{"formula": "SrMnO2Cl", "sg": "Cmcm, No. 63", "xc": "r²SCAN+U", "effective electron mass in the c direction [m_e]": 0.89, "electron mass parallel to the a-axis [m_e]": 32}
{"formula": "Ni8P", "sg": "I4/mmm, No. 139", "xc": "r²SCAN", "unscreened free-electron (Drude) plasma energy [eV]": 4.70, "smallest principal value of unscreened ħω_p [eV]": 4.62, "lowest plasmon energy [eV]": 14.77, "plasmonic FOM (−Re ε/Im ε) at 633 nm": 0.59, "total solar absorptance of an opaque surface [%]": 30, "light transmittance τv of a 10 nm layer [%]": 20}
{"formula": "PdPtSb", "sg": "Pnma", "xc": "r²SCAN", "formation energy [eV atom⁻¹]": -0.3}
{"formula": "Y2MnCuC", "sg": "P4/mmm, No. 123", "xc": "r²SCAN+SOC", "MAE density [MJ/m³]": -0.15, "E_MCA [meV per magnetic atom]": -0.090}
{"formula": "Li4Mn3Cr(PO4)4", "sg": "Pm, No. 6", "xc": "r²SCAN+U", "fully spin-polarised energy range at the top of the valence band [eV]": 1.71, "opposite-spin conduction band edge above the CBM [eV]": 0.66}
{"formula": "Al2(SO4)(OH)3Cl·6H2O", "sg": "C2/c, No. 15", "xc": "r²SCAN+rVV10", "formation energy [eV atom⁻¹]": -1.5}
{"formula": "BaSrMgF6", "sg": "P-31c, No. 163", "xc": "r²SCAN+SOC", "SOC-induced valence-band spin splitting [meV]": 0.00, "k-linear spin-splitting coefficient of the valence band [eV Å]": 0.00, "magnitude of the conduction-band spin splitting [meV]": 0.00, "SOC-induced spin-splitting parameter α (conduction band) [eV Å]": 0.00}
{"formula": "MnIr2", "sg": "Pnma, No. 62", "xc": "r²SCAN", "second-order elastic constant C11 [GPa]": 463, "second-order elastic constant C12 [GPa]": 130, "second-order elastic constant C13 [GPa]": 154, "second-order elastic constant C22 [GPa]": 469, "second-order elastic constant C23 [GPa]": 146, "second-order elastic constant C33 [GPa]": 456}
{"formula": "TiTa3B4", "sg": "Pmm2, No. 25", "xc": "r²SCAN", "total DOS at the Fermi energy calculated with SOC [per eV per atom]": 0.22, "E_coh with spin-orbit coupling [eV atom⁻¹]": 7.40}
{"formula": "RbAuBr4", "sg": "P21/c", "measured": "RbAuBr4 (phase not stated): refractive index = 1.968 (at 589 nm, least principal value)", "xc": "r²SCAN+rVV10 shifted to the HSE06 gap", "refractive index (589 nm, 8° from c)": 2.25, "RI at 589 nm (along b)": 2.41, "refractive index n for 589 nm light polarised nearly normal to the b–c plane": 2.61}
{"formula": "Y4InSnC2", "sg": "P-6m2", "xc": "r²SCAN", "reflectivity (450 nm) [%]": 39, "reflectivity (550 nm) [%]": 46, "reflectivity (633 nm) [%]": 52, "reflectivity (650 nm) [%]": 53}
{"formula": "Mg4RhAg3", "sg": "P4/mmm, No. 123", "xc": "r²SCAN", "electric field gradient Vzz at Rh [×10²¹ V/m²]": 2.59, "EFG asymmetry (Rh)": 0.00}
{"formula": "Ca3Ni2Si4", "sg": "C2/m, No. 12", "xc": "r²SCAN", "plasma frequency [eV]": 3.48, "Fermi velocity vF (rms) [×10⁵ m/s]": 4.51, "figure of merit ρ0λ [×10⁻¹⁶ Ω m²]": 19.7, "minimum plasma frequency [eV]": 2.51, "largest principal plasma frequency [eV]": 4.44, "best-axis ρλ [×10⁻¹⁶ Ω m²]": 12.5}
{"formula": "Ba4GaSn", "sg": "P-1, No. 2", "xc": "r²SCAN", "logarithmic derivative of the magnetic moment with respect to volume": 0.03, "inverse volume compressibility [GPa]": 16.0}
{"formula": "Pd4Pt7Cu", "sg": "P-3m1, No. 164", "xc": "r²SCAN", "mean atomic volume [Å³ per atom]": 15}
{"formula": "CrPd9Ga2", "sg": "P4/mmm, No. 123", "xc": "r²SCAN", "mean atomic volume [Å³ per atom]": 15}